gaseous MoH2Cl3⁺, triplet, rearranged, cation of: trichlorodihydridomolybdenum by ωB97X-D3(BJ) => minimum Mo-H distance 1.919 Å, minimum Mo-Cl distance 2.177 Å
gaseous MoH2F3⁻, triplet, anion of: trifluorodihydridomolybdenum by ωB97X-D3(BJ) => min. Mo-H distance (centre to ligand) 1.672 Å, longest Mo(center)–H(ligand) distance 1.753 Å, min. Mo-F distance (centre to ligand) 1.922 Å, longest Mo(center)–F(ligand) distance 1.968 Å, F-Mo-F bond angle (min.) 91 degrees, maximum F–Mo–F valence angle 171 degrees